Relaxed structures from a DFT study of interstitial O near the interface of monoclinic HfO2(001) on amorphous SiO2

They can include metastable forms and reference structures, such as a clean host or a free molecule. Learned potentials proposed many of the starting structures, and made any amorphous part.

A periodic cell (Hf50O179Si39), relaxed in r2SCAN:
268
Lattice="11.4649 0 0 0.1224 11.5557 0 0 0 26.6217" pbc="T T T"
O 0.563 4.107 0.048
O 10.495 1.883 0.112
O 2.895 8.661 0.079
O 7.955 8.866 0.111
O 3.456 11.342 0.083
O 1.182 6.756 0.188
O 6.171 4.179 0.294
O 2.792 2.318 0.513
O 9.663 5.322 0.52
O 0.603 9.333 0.494
O 7.466 0.279 0.611
Hf 5.693 11.43 0.673
O 5.468 7.034 0.751
Hf 3.558 6.798 0.953
Hf 10.012 9.04 0.973
Hf 0.79 2.252 1.226
Hf 7.776 4.511 1.238
Hf 9.135 0.808 1.402
Hf 4.739 3.21 1.369
Hf 2.417 10.114 1.543
Hf 0.148 5.605 1.578
O 3.627 4.914 1.748
Hf 6.833 8.012 1.673
O 1.201 0.332 1.773
O 8.321 2.707 1.809
O 5.862 9.752 1.879
O 10.645 7.376 1.997
O 5.481 1.465 2.341
O 10.14 10.707 2.397
O 0.921 3.792 2.542
O 7.76 6.185 2.455
O 3.298 8.372 2.56
O 10.825 1.762 2.741
O 8.625 8.686 2.721
O 6.306 4.039 2.817
O 1.694 6.29 2.812
O 3.863 10.982 2.776
O 3.555 2.868 3.224
O 10.336 5.132 3.224
O 8.146 0.572 3.279
O 1.253 9.748 3.265
O 5.896 7.596 3.489
Hf 0.22 0.015 3.654
Hf 7.149 2.311 3.683
Hf 2.63 4.63 3.695
Hf 9.501 6.985 3.707
Hf 4.842 9.366 3.744
Hf 3.979 1.069 4.024
Hf 1.78 7.947 4.126
Hf 8.675 10.317 4.095
Hf 10.866 3.369 4.154
Hf 6.326 5.704 4.168
O 1.944 0.799 4.406
O 8.862 3.049 4.503
O 4.33 5.402 4.473
O 6.662 10.04 4.453
O 11.236 7.565 4.561
O 5.87 1.326 5.025
O 10.555 10.562 5.044
O 1.317 3.646 5.098
O 8.229 5.938 5.111
O 3.655 8.259 5.154
O 11.156 1.478 5.339
O 4.379 10.734 5.348
O 6.606 3.79 5.384
O 2.07 6.087 5.414
O 8.957 8.395 5.375
O 3.6 2.053 5.903
O 1.368 8.979 5.919
O 8.284 11.309 5.924
O 10.502 4.391 5.96
O 5.963 6.6 6.051
Hf 1.597 1.74 6.288
Hf 8.484 4.059 6.349
Hf 10.857 8.62 6.345
Hf 6.285 10.962 6.296
Hf 3.933 6.36 6.379
Hf 9.91 0.42 6.71
Hf 5.323 2.753 6.715
Hf 3.113 9.657 6.745
Hf 0.781 5.066 6.788
Hf 7.708 7.349 6.79
O 2.14 11.447 7.04
O 8.973 2.239 7.132
O 4.371 4.536 7.141
O 6.721 9.127 7.103
O 11.32 6.858 7.236
O 10.883 10.277 7.643
O 6.212 1.049 7.653
O 1.656 3.352 7.709
O 8.578 5.654 7.767
O 4.007 7.955 7.766
O 4.784 10.518 7.933
O 0.101 1.287 7.954
O 7.018 3.626 7.996
O 2.447 5.916 8.044
O 9.354 8.191 8.039
O 8.822 0.076 8.518
O 4.281 2.429 8.541
O 2.008 9.295 8.509
O 11.156 4.703 8.623
O 6.665 7.029 8.684
Hf 7.908 1.869 8.905
Hf 5.666 8.802 8.946
Hf 1.085 11.107 8.881
Hf 3.321 4.205 8.979
Hf 10.229 6.508 9.076
Hf 4.702 0.593 9.286
Hf 0.159 2.889 9.374
Hf 7.099 5.202 9.439
Hf 9.379 9.831 9.36
Hf 2.491 7.551 9.459
O 2.704 0.246 9.667
O 7.393 9.521 9.734
O 9.635 2.425 9.871
O 5.094 4.88 9.87
O 0.528 7.093 9.925
O 11.257 10.119 10.206
O 6.588 0.83 10.252
O 2.022 3.166 10.3
O 8.962 5.362 10.396
O 4.428 7.724 10.398
O 7.326 3.282 10.539
O 5.133 10.22 10.514
O 0.457 0.982 10.556
O 2.829 5.591 10.644
O 9.689 7.898 10.742
O 4.313 1.605 11.077
O 2.105 8.827 11.115
O 8.965 10.95 11.14
O 11.249 3.855 11.263
Hf 2.311 1.19 11.534
O 6.712 6.106 11.529
Hf 9.207 3.609 11.592
Hf 4.705 5.904 11.642
Hf 7.058 10.446 11.608
Hf 0.11 8.234 11.723
Hf 6.125 2.183 11.801
Hf 10.749 11.525 11.844
Hf 3.853 9.446 11.905
Hf 1.55 4.576 12.036
Hf 8.409 7.016 12.395
O 7.531 8.751 12.389
O 3.016 11.122 12.354
O 5 3.837 12.509
O 1.458 6.857 12.575
O 10.991 9.818 12.715
O 9.632 1.639 12.816
O 2.528 2.869 12.841
O 7.201 0.656 12.884
O 3.997 7.696 13.017
O 7.602 3.061 13.054
O 9.35 4.925 13.082
O 5.451 10.485 13.084
O 0.69 0.628 13.168
O 10.482 7.057 13.203
O 3.281 5.372 13.285
O 4.771 1.576 13.615
Si 3.979 3.078 13.555
Si 2.706 6.863 13.603
Si 8.237 1.694 13.662
O 0.475 4.763 13.665
Si 10.581 5.556 13.947
Si 5.021 0.021 14.241
O 1.577 9.779 14.281
O 8.061 6.894 14.372
Si 0.821 11.254 14.483
O 3.814 3.467 15.072
O 2.276 7.364 15.085
O 3.91 11.012 15.074
O 10.776 10.996 15.071
O 8.166 1.671 15.287
O 6.133 0.2 15.387
O 10.37 5.316 15.539
Si 1.603 8.765 15.564
O 8.971 9.067 15.562
O 1.512 0.367 15.739
Si 8.224 7.627 15.782
O 11.529 8.634 16.029
Si 10.34 9.758 16.035
Si 6.849 1.358 16.241
Si 2.906 11.087 16.322
O 5.925 2.69 16.432
O 6.766 7.863 16.413
Si 4.53 3.531 16.506
O 2.47 9.556 16.692
O 4.736 5.105 16.785
O 9.014 6.836 16.994
Si 10.224 5.767 17.083
O 3.453 2.931 17.545
O 10.173 10.346 17.517
O 3.432 0.295 17.575
O 0.144 6.454 17.569
O 4.559 7.673 17.635
O 7.147 0.769 17.716
Si 6.049 8.32 17.768
Si 4.208 6.116 17.938
O 6.204 9.916 17.853
O 9.98 4.589 18.221
O 2.633 5.97 18.161
Si 3.022 1.633 18.4
O 1.438 1.573 18.707
Si 6.935 11.071 18.719
Si 1.18 6.224 18.779
Si 9.948 10.511 19.095
O 6.656 7.724 19.163
O 5.026 5.652 19.253
O 8.355 10.633 19.374
O 10.641 0.255 19.591
O 0.698 4.951 19.644
O 3.901 1.708 19.739
Si 10.702 4.252 19.674
O 1.178 7.505 19.747
Si 0.345 1.332 19.891
O 10.521 9.191 19.873
O 1.37 10.133 19.888
O 5.873 11.379 19.898
O 10.957 2.701 20.019
Si 6.175 6.46 20.045
O 7.437 5.508 20.33
Si 0.533 8.8 20.411
O 2.681 10.24 20.528
Si 4.885 0.899 20.725
O 9.845 4.849 20.922
O 1.226 0.933 21.226
O 6.021 1.869 21.321
O 5.492 6.87 21.468
Si 8.39 5.076 21.562
Si 2.438 11.379 21.73
O 3.868 0.311 21.877
O 5.243 4.245 21.968
O 0.592 8.621 22.011
O 7.796 3.695 22.218
Si 6.299 3.073 22.34
Si 5.062 5.748 22.553
O 8.37 6.273 22.683
O 3.575 5.881 23.107
O 1.835 10.657 23.069
Si 0.813 9.411 23.403
O 6.026 2.433 23.815
O 6.053 5.855 23.827
Si 7.437 6.642 23.977
O 10.847 9.897 23.951
O 10.112 0.754 24.341
O 1.738 4.696 24.345
O 7.131 8.197 24.253
O 11.259 3.016 24.412
Si 3.247 5.198 24.549
O 8.317 10.421 24.491
O 3.503 1.46 24.582
O 1.361 8.428 24.568
O 10.744 5.533 24.754
Si 9.835 10.804 24.805
Si 4.808 2.433 24.86
O 4.18 3.912 24.896
Si 0.363 4.387 25.061
Si 11.092 1.652 25.213
O 8.172 6.048 25.299
Si 7.296 9.44 25.293
O 1.121 1.089 25.681
O 3.469 6.229 25.714
O 5.963 10.228 25.704
Si 9.711 6.24 25.771
Si 2.759 1.114 25.98
O 10.155 7.756 25.991
Si 1.397 8.238 26.173
O 5.23 1.847 26.334
O 9.996 10.798 26.424

A periodic cell (Hf50O179Si39, charge +1, net moment 1 μB), relaxed in r2SCAN:
268
Lattice="11.4649 0 0 0.1224 11.5557 0 0 0 26.6217" pbc="T T T"
O 0.54 4.071 0.048
O 10.471 1.832 0.1
O 2.853 8.639 0.071
O 7.929 8.863 0.118
O 3.435 11.329 0.106
O 1.181 6.718 0.236
O 6.147 4.165 0.296
O 2.789 2.306 0.525
O 9.634 5.275 0.52
O 0.571 9.304 0.543
O 7.429 0.247 0.642
O 5.451 7.021 0.739
Hf 5.65 11.414 0.706
Hf 3.54 6.775 0.924
Hf 9.978 9.01 0.989
Hf 0.768 2.221 1.215
Hf 7.753 4.485 1.241
Hf 9.109 0.776 1.402
Hf 4.713 3.195 1.355
Hf 2.395 10.09 1.546
Hf 0.121 5.568 1.585
Hf 6.812 7.991 1.668
O 1.18 0.304 1.786
O 8.293 2.678 1.814
O 3.605 4.903 1.757
O 5.847 9.725 1.906
O 10.621 7.341 2.018
O 5.458 1.457 2.348
O 10.123 10.683 2.422
O 0.902 3.763 2.543
O 7.741 6.164 2.46
O 3.274 8.347 2.563
O 10.803 1.741 2.739
O 8.604 8.663 2.73
O 6.287 4.022 2.82
O 1.65 6.261 2.846
O 3.853 10.964 2.778
O 3.535 2.848 3.23
O 10.31 5.101 3.237
O 8.128 0.549 3.296
O 1.249 9.731 3.297
O 5.875 7.569 3.494
Hf 7.132 2.289 3.675
Hf 2.611 4.609 3.692
Hf 9.484 6.959 3.708
Hf 4.824 9.338 3.744
Hf 0.322 11.546 3.654
Hf 3.96 1.052 4.019
Hf 10.849 3.341 4.147
Hf 1.762 7.92 4.134
Hf 8.658 10.293 4.099
Hf 6.309 5.681 4.16
O 1.928 0.78 4.412
O 8.844 3.029 4.506
O 4.312 5.383 4.479
O 6.643 10.018 4.464
O 11.217 7.551 4.577
O 5.852 1.298 5.03
O 1.298 3.618 5.104
O 8.209 5.912 5.119
O 10.542 10.53 5.065
O 3.639 8.23 5.167
O 11.137 1.452 5.338
O 6.587 3.764 5.383
O 2.053 6.059 5.431
O 8.932 8.371 5.377
O 4.355 10.702 5.361
O 3.586 2.026 5.915
O 8.271 11.28 5.941
O 10.488 4.369 5.969
O 1.362 8.936 5.97
O 5.95 6.574 6.06
Hf 1.584 1.72 6.276
Hf 8.468 4.045 6.336
Hf 10.837 8.607 6.343
Hf 6.27 10.944 6.292
Hf 3.924 6.34 6.367
Hf 9.896 0.404 6.706
Hf 5.317 2.728 6.702
Hf 0.761 5.043 6.779
Hf 7.693 7.331 6.781
Hf 3.109 9.636 6.752
O 2.116 11.415 7.046
O 8.96 2.225 7.128
O 4.353 4.51 7.138
O 6.692 9.1 7.102
O 11.308 6.837 7.245
O 6.208 1.033 7.659
O 1.648 3.338 7.715
O 10.882 10.263 7.667
O 8.566 5.641 7.777
O 3.994 7.931 7.78
O 0.092 1.283 7.949
O 4.774 10.504 7.946
O 7.004 3.617 7.991
O 9.344 8.186 8.025
O 2.438 5.897 8.053
O 8.832 0.081 8.528
O 4.284 2.412 8.548
O 11.156 4.694 8.648
O 2.037 9.29 8.604
O 6.657 7.022 8.704
Hf 7.906 1.865 8.895
Hf 5.664 8.79 8.94
Hf 1.076 11.106 8.875
Hf 3.321 4.172 8.956
Hf 10.227 6.506 9.063
Hf 4.705 0.582 9.282
Hf 9.38 9.823 9.344
Hf 0.154 2.87 9.364
Hf 7.094 5.187 9.426
Hf 2.481 7.489 9.433
O 2.704 0.246 9.655
O 7.389 9.557 9.703
O 9.632 2.436 9.871
O 5.072 4.88 9.871
O 0.508 7.107 9.942
O 11.273 10.089 10.236
O 6.587 0.831 10.256
O 2.04 3.114 10.297
O 8.957 5.379 10.41
O 4.394 7.716 10.425
O 0.456 0.964 10.538
O 7.322 3.286 10.528
O 5.148 10.21 10.526
O 2.785 5.569 10.654
O 9.634 7.937 10.706
O 4.318 1.58 11.095
O 8.977 10.957 11.13
O 2.096 8.762 11.199
O 11.278 3.795 11.296
Hf 2.317 1.153 11.522
O 6.698 6.081 11.535
Hf 9.219 3.631 11.586
Hf 4.705 5.895 11.643
Hf 7.077 10.477 11.584
Hf 11.477 8.336 11.695
Hf 6.128 2.199 11.791
Hf 10.619 0.017 11.85
Hf 1.611 4.476 11.988
Hf 3.963 9.432 11.956
O 7.471 8.745 12.339
O 3.007 11.051 12.302
Hf 8.377 7.029 12.358
O 4.968 3.825 12.535
O 1.542 7.238 12.621
O 9.646 1.666 12.805
O 10.954 9.883 12.754
O 7.213 0.686 12.869
O 2.53 2.829 12.869
O 7.615 3.094 13.03
O 0.729 0.654 13.142
O 9.423 4.932 13.081
O 10.456 7.137 13.135
O 4.125 7.688 13.072
O 5.465 10.489 13.104
O 3.222 5.43 13.237
O 4.765 1.542 13.64
Si 8.25 1.728 13.643
Si 3.986 3.025 13.588
O 0.593 5.075 13.553
Si 2.787 6.937 13.653
Si 10.61 5.667 13.912
Si 5.054 0.009 14.289
O 8.084 6.911 14.334
O 1.632 9.84 14.288
Si 0.876 11.309 14.484
O 3.815 3.474 15.084
O 2.366 7.422 15.133
O 3.974 10.973 15.149
O 10.84 11.052 15.086
O 8.215 1.72 15.259
O 6.201 0.225 15.382
O 10.475 5.396 15.501
O 8.974 9.128 15.463
Si 1.617 8.809 15.558
O 1.593 0.459 15.7
Si 8.249 7.68 15.732
O 11.52 8.603 15.885
Si 10.365 9.761 15.964
Si 6.911 1.402 16.221
O 5.973 2.726 16.393
O 6.798 7.881 16.384
Si 2.92 11.132 16.359
Si 4.577 3.568 16.505
O 4.755 5.153 16.736
O 2.392 9.629 16.735
O 9.083 6.923 16.926
Si 10.293 5.861 17.049
O 10.243 10.249 17.477
O 3.438 0.328 17.621
O 3.56 2.961 17.591
O 0.203 6.545 17.558
O 4.601 7.72 17.615
O 7.264 0.808 17.672
Si 6.102 8.349 17.751
O 6.304 9.944 17.814
Si 4.246 6.159 17.911
O 10.008 4.695 18.182
O 2.674 6.011 18.156
Si 3.109 1.681 18.466
Si 7.065 11.096 18.66
O 1.529 1.695 18.781
Si 1.228 6.3 18.781
Si 10.056 10.5 19.046
O 5.082 5.667 19.201
O 6.691 7.749 19.15
O 8.47 10.654 19.323
O 10.772 0.267 19.431
Si 10.706 4.343 19.644
O 0.709 5.03 19.634
O 1.259 7.597 19.726
O 4.005 1.72 19.793
O 6.029 11.45 19.83
Si 0.338 1.431 19.856
O 10.908 2.77 19.93
O 10.607 9.226 19.886
Si 6.193 6.488 20.035
O 7.451 5.545 20.357
Si 0.556 8.78 20.539
O 1.544 10.061 20.492
Si 5.136 1 20.684
O 9.868 4.928 20.908
O 6.27 2.013 21.203
O 1.075 0.991 21.26
O 5.456 6.892 21.432
O 3.564 11.039 21.429
Si 8.429 5.162 21.587
Si 1.924 11.14 21.636
O 4.372 0.433 22.045
O 5.288 4.271 21.968
O 0.358 8.366 22.098
Si 6.382 3.138 22.344
O 7.861 3.812 22.322
Si 5.059 5.774 22.536
O 8.4 6.381 22.68
O 3.566 5.858 23.092
O 1.42 10.57 23.078
Si 0.541 9.232 23.45
O 6.019 2.402 23.759
O 6.054 5.925 23.802
Si 7.442 6.698 23.97
O 10.564 9.673 24.009
O 10.178 0.648 24.321
O 1.728 4.643 24.343
O 7.14 8.248 24.258
O 11.231 2.972 24.413
Si 3.239 5.156 24.524
O 3.491 1.434 24.58
O 1.226 8.352 24.617
O 8.178 10.555 24.575
Si 4.809 2.398 24.824
O 10.733 5.5 24.761
Si 9.738 10.771 24.835
O 4.193 3.884 24.861
Si 0.347 4.343 25.055
Si 11.091 1.6 25.207
O 8.157 6.06 25.286
Si 7.231 9.468 25.325
O 1.122 1.083 25.712
O 3.449 6.18 25.703
Si 9.693 6.202 25.775
O 5.87 10.183 25.764
Si 2.763 1.103 25.986
O 10.152 7.703 26.047
Si 1.341 8.201 26.212
O 5.221 1.827 26.316
O 9.95 10.772 26.452

A periodic cell (Hf50O179Si39, charge -1, net moment 1 μB), relaxed in r2SCAN:
268
Lattice="11.4649 0 0 0.1224 11.5557 0 0 0 26.6217" pbc="T T T"
O 0.548 4.06 0.038
O 10.49 1.825 0.093
O 2.886 8.624 0.094
O 7.939 8.818 0.12
O 3.45 11.299 0.092
O 1.193 6.718 0.211
O 6.135 4.138 0.293
O 2.789 2.273 0.516
O 9.651 5.245 0.545
O 0.593 9.283 0.514
O 7.443 0.248 0.625
Hf 5.678 11.381 0.662
O 5.457 6.989 0.765
Hf 3.538 6.762 0.933
Hf 10.006 8.992 0.969
Hf 0.775 2.21 1.203
Hf 7.746 4.471 1.228
Hf 9.132 0.757 1.382
Hf 4.712 3.167 1.368
Hf 2.402 10.071 1.54
Hf 0.143 5.567 1.569
O 3.602 4.878 1.746
Hf 6.825 7.972 1.673
O 1.187 0.291 1.775
O 8.302 2.669 1.798
O 5.85 9.71 1.883
O 10.646 7.333 2.015
O 5.468 1.433 2.355
O 10.135 10.671 2.417
O 0.916 3.755 2.532
O 7.753 6.146 2.458
O 3.291 8.336 2.571
O 10.813 1.732 2.732
O 8.62 8.65 2.724
O 6.296 4.01 2.817
O 1.678 6.256 2.826
O 3.852 10.949 2.78
O 3.546 2.838 3.23
O 10.339 5.101 3.239
O 8.144 0.541 3.279
O 1.249 9.718 3.277
O 5.9 7.568 3.503
Hf 0.337 11.542 3.646
Hf 7.148 2.277 3.667
Hf 2.624 4.603 3.687
Hf 9.503 6.952 3.705
Hf 4.839 9.336 3.74
Hf 3.978 1.037 4.017
Hf 10.864 3.338 4.141
Hf 1.778 7.916 4.125
Hf 8.676 10.287 4.089
Hf 6.324 5.673 4.164
O 1.94 0.778 4.403
O 6.659 10.022 4.45
O 8.857 3.027 4.498
O 4.325 5.382 4.47
O 11.232 7.543 4.57
O 5.871 1.3 5.027
O 1.313 3.621 5.094
O 8.226 5.912 5.115
O 10.555 10.533 5.052
O 3.654 8.232 5.16
O 11.152 1.453 5.332
O 4.377 10.71 5.346
O 6.603 3.768 5.382
O 2.068 6.063 5.417
O 8.953 8.371 5.374
O 3.601 2.029 5.903
O 1.37 8.955 5.924
O 8.286 11.285 5.926
O 10.504 4.364 5.961
O 5.963 6.572 6.056
Hf 1.596 1.725 6.275
Hf 8.484 4.043 6.338
Hf 10.855 8.608 6.338
Hf 6.286 10.949 6.287
Hf 3.933 6.344 6.372
Hf 9.911 0.403 6.703
Hf 5.324 2.735 6.706
Hf 3.114 9.639 6.738
Hf 0.778 5.049 6.779
Hf 7.707 7.331 6.782
O 2.141 11.432 7.033
O 8.974 2.223 7.124
O 4.369 4.518 7.132
O 6.718 9.108 7.093
O 11.321 6.842 7.233
O 10.888 10.265 7.645
O 6.219 1.037 7.652
O 1.66 3.342 7.706
O 8.585 5.64 7.769
O 4.013 7.943 7.768
O 0.107 1.281 7.944
O 4.788 10.509 7.929
O 7.024 3.617 7.992
O 2.453 5.908 8.041
O 9.358 8.183 8.031
O 8.836 0.073 8.52
O 4.289 2.422 8.539
O 2.017 9.29 8.508
O 11.163 4.698 8.624
O 6.678 7.026 8.688
Hf 7.921 1.865 8.899
Hf 5.676 8.798 8.938
Hf 1.096 11.105 8.871
Hf 3.331 4.2 8.97
Hf 10.239 6.506 9.066
Hf 4.713 0.588 9.278
Hf 0.17 2.884 9.366
Hf 7.112 5.195 9.432
Hf 9.392 9.821 9.352
Hf 2.506 7.546 9.451
O 2.714 0.246 9.66
O 7.402 9.53 9.718
O 9.645 2.433 9.865
O 5.104 4.888 9.854
O 0.539 7.095 9.916
O 6.601 0.829 10.247
O 11.272 10.118 10.2
O 2.033 3.165 10.297
O 8.974 5.374 10.406
O 4.441 7.724 10.394
O 0.467 0.983 10.537
O 7.341 3.284 10.531
O 5.145 10.221 10.508
O 2.839 5.592 10.633
O 9.698 7.912 10.724
O 4.327 1.608 11.066
O 2.123 8.836 11.106
O 8.978 10.949 11.132
O 11.264 3.857 11.259
Hf 2.321 1.202 11.523
O 6.724 6.104 11.526
Hf 9.226 3.62 11.593
Hf 4.717 5.913 11.63
Hf 7.07 10.452 11.597
Hf 0.125 8.245 11.705
Hf 6.14 2.184 11.789
Hf 10.76 11.529 11.828
Hf 3.865 9.46 11.901
Hf 1.564 4.585 12.03
O 3.041 11.139 12.346
Hf 8.424 7.02 12.38
O 7.535 8.748 12.363
O 5.014 3.846 12.475
O 1.474 6.873 12.563
O 11.007 9.826 12.702
O 9.65 1.652 12.792
O 2.547 2.883 12.838
O 7.223 0.663 12.873
O 7.615 3.068 13.044
O 4.014 7.717 13.015
O 0.717 0.657 13.125
O 9.372 4.921 13.102
O 5.478 10.504 13.078
O 10.498 7.062 13.164
O 3.297 5.396 13.269
Si 4.006 3.092 13.536
O 4.782 1.586 13.599
Si 8.26 1.702 13.646
Si 2.718 6.886 13.595
O 0.494 4.776 13.659
Si 10.606 5.58 13.947
Si 5.043 0.038 14.238
O 1.599 9.818 14.254
O 8.096 6.928 14.358
Si 0.852 11.296 14.452
O 3.896 3.532 15.037
O 10.797 11.06 15.017
O 2.276 7.404 15.068
O 3.94 10.995 15.06
O 8.212 1.677 15.267
O 6.14 0.264 15.387
O 10.439 5.409 15.548
Si 1.595 8.807 15.54
O 8.957 9.148 15.497
O 1.553 0.418 15.688
Si 8.252 7.69 15.757
O 11.508 8.688 15.957
Si 10.332 9.828 15.984
Si 6.891 1.411 16.23
Si 2.925 11.123 16.3
O 6.017 2.783 16.39
O 6.793 7.856 16.41
Si 4.616 3.618 16.47
O 4.77 5.2 16.747
O 2.443 9.605 16.68
O 9.086 6.957 16.969
Si 10.301 5.899 17.088
O 3.472 0.343 17.528
O 3.551 2.997 17.49
O 10.166 10.422 17.453
O 0.208 6.606 17.569
O 7.188 0.827 17.7
O 4.607 7.743 17.659
Si 6.122 8.34 17.785
O 6.376 9.923 17.842
Si 4.229 6.182 17.928
O 10.043 4.74 18.23
O 2.656 6.043 18.159
Si 3.096 1.708 18.345
O 1.51 1.72 18.579
Si 7.033 11.12 18.719
Si 1.232 6.428 18.808
Si 10.069 10.639 19.048
O 5.04 5.671 19.23
O 6.694 7.719 19.186
O 10.783 0.398 19.436
O 8.474 10.765 19.38
O 4.005 1.768 19.656
Si 10.755 4.394 19.688
O 0.682 5.224 19.735
O 1.343 7.77 19.667
Si 0.469 1.477 19.82
O 10.723 9.375 19.808
O 5.915 11.385 19.844
O 11.08 2.85 19.936
Si 6.187 6.449 20.053
O 7.432 5.477 20.331
O 1.728 10.226 20.439
Si 0.687 8.989 20.504
Si 4.8 0.804 20.678
O 9.831 4.844 20.947
O 1.356 1.091 21.099
O 5.876 1.724 21.461
O 5.494 6.825 21.48
O 3.688 0.059 21.573
Si 8.364 5.006 21.567
Si 2.189 11.204 21.705
O 5.238 4.195 21.953
O 0.409 8.597 22.044
O 7.764 3.592 22.149
Si 6.258 2.995 22.345
Si 5.045 5.693 22.548
O 8.323 6.162 22.728
O 2.541 9.836 22.877
O 1.046 11.162 23.003
O 3.551 5.813 23.087
Si 0.883 9.44 23.38
O 6.046 2.463 23.875
O 6.003 5.795 23.851
Si 7.396 6.561 24.012
O 10.846 9.706 24.117
O 1.698 4.684 24.342
O 7.116 8.122 24.279
O 10.096 0.66 24.356
O 11.259 2.941 24.4
Si 3.215 5.161 24.538
O 8.306 10.364 24.512
O 3.518 1.402 24.58
O 1.339 8.365 24.584
O 10.682 5.445 24.759
Si 9.847 10.699 24.821
Si 4.798 2.405 24.875
O 4.12 3.861 24.917
Si 0.332 4.324 25.048
Si 11.093 1.567 25.187
O 8.121 5.968 25.349
Si 7.286 9.383 25.294
O 1.124 1.051 25.707
O 3.467 6.193 25.7
O 5.951 10.172 25.713
Si 9.674 6.158 25.792
Si 2.761 1.067 25.974
O 10.12 7.661 26.046
Si 1.387 8.2 26.158
O 5.213 1.805 26.349
O 9.95 10.759 26.466
